Computed values

- Zr at the coincidence interface of Mo(110) with two sheets of graphene, one solute atom per 1.12 nm², matched at 16:22 surface cells, rotated by 6.2°, graphene strained by -0.1% and -2.6%: r2SCAN+rVV10 (remark: not checked against measurements; an idealized interface, with no sites tried inside the graphene) free-surface segregation energy from a substitutional site in bulk Mo (negative if bound) (solute on the graphene fracture surface) 4.27 eV
- Li solute atom at the [11̄0]-axis Σ3 symmetric tilt CSL boundary on the (111) plane of bcc Mo, 0.69 nm² per solute atom: DFT-r2SCAN (remark: not checked against measurements) solute energy at the most stable free-surface site on either side of the fracture, relative to substitutional solution in bulk Mo (negative = segregates) -2.13 eV
- Cr segregant at the coincidence interface between Mo(110) and β-Si₃N₄(0001), Γ = 1/1.05 atoms/nm², 15:2 interface supercell, twisted by 19.5°, Si₃N₄ lattice strained 3.6% and 1.5%: DFT-r2SCAN (remark: not checked against measurements; an idealized interface, with no sites tried inside the Si3N4; the fracture surfaces are metastable; the parted face has a broken bond, near which the guest sits; includes a transfer of charge that parted faces wouldn't have) E_seg,FS (solute, bulk Mo substitutional site to Si₃N₄ fracture surface, negative if bound) -2.60 eV
- ruthenium at the coincidence-lattice interface between Mo(110) and the Si-terminated (111) face of cubic 3C-SiC, Γ = 1/0.84 atoms/nm², 6:5 interface supercell, twisted by 19.5°, SiC lattice strained 2.3% and 0.2%: DFT-r2SCAN (remark: not checked against measurements; an idealized interface, with no sites tried inside the SiC) surface segregation energy, substitutional solute in bulk Mo to the Mo fracture surface, negative if bound -0.92 eV
- Br at the coincidence interface of Mo(001) with TiN(001), one solute atom per 0.79 nm², matched at 8:9 surface cells, rotated by 45°, TiN strained by -0.7% and -0.7%: DFT-r2SCAN (remark: not checked against measurements; an idealized interface, with no sites tried inside the TiN) surface segregation energy, substitutional solute in bulk Mo to the Mo fracture surface, negative if bound -6.92 eV